* AlPSSe3 (P1): r²SCAN+D3(BJ) theoretical energy band gap 1.7 eV
* ordered Ba<sub>0.5</sub>Sr<sub>0.5</sub>AgP (P-3m1), -3.6% biaxial strain in the (0001) plane, other dimensions held: DFT (PBEsol) theoretical energy band gap 0.0 eV
* SnTi<sub>2</sub>N (P6<sub>3</sub>/mmc): MACE-MPA-0 (machine-learned potential) incompressibility 133 GPa
* Cu<sub>4</sub>Ru (I4/mmm): DFT (PBEsol) ΔE<sub>f</sub> 0.1 eV/atom
* Zn<sub>2</sub>MgSe<sub>3</sub> (P6<sub>3</sub>mc): r2SCAN meta-GGA average electron effective mass 0.15 mₑ
* AlClBr<sub>2</sub> (P1): r²SCAN+D4+SOC theoretical energy band gap 4.5 eV
* GaRh<sub>7</sub> (Fm-3m), +2.4% uniaxial strain along [001], other dimensions held: DFT (PBEsol) (remark: without LO-TO splitting) highest-frequency Γ mode without LO–TO splitting 255 cm⁻¹
* Zn<sub>4</sub>HgCdSe<sub>2</sub>Te<sub>4</sub> (C2): r2SCAN meta-GGA ΔE<sub>f</sub> -0.6 eV/atom